When the reaction Si2H6 → SiH3* + SiH3* on amorphous HfO2 with 6.7 OH/nm² (supercell area 1.19 nm², p_gas = 10 Pa) is calculated with transition-state theory on optB88-vdW//r2SCAN+rVV10 (remark: r2SCAN+rVV10 missed its lab check on sticking probabilities; one patch of a glass that a learned potential made; other bonds change too; the product can fall back, so it assumes a further step that takes 1 s; with estimated vibrations), the log10(r_net / s⁻¹) per site at 150 °C, competing reactions neglected is -7.5, the log10(r_net / s⁻¹) per site at 250 °C, competing reactions neglected is -8.7, the log10(r_net / s⁻¹) per site at 350 °C, competing reactions neglected is -9.4 and the log10(r_net / s⁻¹) per site at 450 °C, competing reactions neglected is -10.0.